Calculated properties

| Crystal | Space group | Functional | Mean atomic volume [Å³/atom] |
|---|---|---|---|
| Na7SbO6 | R3 | DFT (r2SCAN) | 13 |